DFT results

dittmarite-type KMgPO<sub>4</sub>·H<sub>2</sub>O, (100) surface, O termination above H, from the bulk band edges by r2SCAN meta-GGA -> E<sub>vac</sub> − E<sub>VBM</sub> 6.79 eV